DFT results

* interstitial H near the interface of orthorhombic Hf0.5Zr0.5O2(100) on amorphous Al2O3, 6.4 Å into the orthorhombic Hf0.5Zr0.5O2 from interface 1, bonded to 1 O at charge +1, bonded to 1 Hf + 2 Zr at charge -1: TASK (remark: one site in one model; shallow levels aren't counted) q_stable at E_F = E_VBM of orthorhombic Hf0.5Zr0.5O2 1 e, stable charge q for E_F at the CBM of orthorhombic Hf0.5Zr0.5O2 -1 e
* O vacancy near the o-Hf0.5Zr0.5O2(100)/a-SiO2 interface, 3.0 Å into the orthorhombic Hf0.5Zr0.5O2 from interface 1: HSE06 (remark: one site in one model; shallow levels aren't counted; a nearby site is lower; a lower state of another sort isn't counted) q_stable at E_F = E_VBM of orthorhombic Hf0.5Zr0.5O2 2 e, stable charge q for E_F at the CBM of orthorhombic Hf0.5Zr0.5O2 -2 e